Calculated properties

## a 4-atom Co cluster on bare monoclinic WO3(001), lowest heaped or upright form
r2SCAN+rVV10 results
remark: an atom lies within the surface; the heaped form may be barely stable, or a saddle
shortest Co-Co bond length in the cluster: 2.17 Å
shortest adsorbate–O(surface) distance: 1.88 Å
Σq_Bader over the cluster atoms: 2.39 e
Hirshfeld-partitioned net spin moment on the supported cluster: 8.7 Bohr magnetons
adhesion energy of the cluster to the support, without cluster relaxation energy (positive = attractive): 7.51 eV